First-principles data

1. TaPtGe (tantalum platinum germanide) [#62]: HISS+SOC density of states within about 0.4 eV of the Fermi energy 0.375 states/eV per atom
2. intermetallic ScZr₄Cu [#123], (1 0 1) slab, 12.3 Å thick film: DFT (PBEsol) density of states within about 0.2 eV of the Fermi energy 1.200 states/eV per atom
3. Mg₂SiO₄ (dimagnesium silicate) [#164], Mn on the Mg site (site 1 of 2), site fraction 1/12: DFT (r2SCAN) calculated largest energy gap near the Fermi level 3.734 eV, calculated E_LUMO − E_HOMO 3.734 eV; vs lab value: undoped Mg2SiO4 (forsterite, Pnma): band gap = 7.8 eV
4. Ge₃N₄ (germanium(IV) nitride) [#141], Ru on the Ge site (6-fold site), site fraction 1/12: DFT (r2SCAN) total magnetic moment per cell 2 Bohr magnetons